DFT results

r²SCAN+U and HSE06 gives Na14Mn2O9 (space group P-3, No. 147) a highest polar longitudinal optical phonon frequency of 506 cm-1.

r²SCAN and r²SCAN+rVV10 gives skippenite (Bi2TeSe2) (space group R-3m) a highest polar longitudinal optical phonon frequency of 166 cm-1.